Simulation summary

FePdAs2Se2(100) surface [P21], film 5.8 angstroms in thickness | PBEsol (remark: doubtful) | surface energy per unit area: 0.93 J/m^2
LiAg3 [I4/mmm], (100) surface, 4.0 Å film | WC (remark: doubtful: the k-mesh, or the interpolation on it, may be too coarse) | DOS within ~0.2 eV of EF: 0.197 states/eV per atom
MgScAlO4(11-20) surface [R3m], film 6.5 angstroms in thickness | revPBE | ionisation energy: 5.57 eV
KRb3Pd6Te8 [C2] | WC | electron band mass: 0.57 m_0
SnSiO4 [P21/c], (010) surface, 4.6 Å film | PBEsol | ionisation energy: 8.11 eV
CdZn5Te3Se3 [Cm] | LDA | heat of formation: -0.49 eV per atom
Cd3Se2Te [Cmc21] | PBEsol+D3(BJ) | calculated largest gap near EF: 0.635 eV | calculated energy gap between occupied and unoccupied states: 0.635 eV
Ge(111) surface, 16.6 Å layer with hydrogen surface passivation | HSEsol | electron affinity χ: 4.00 eV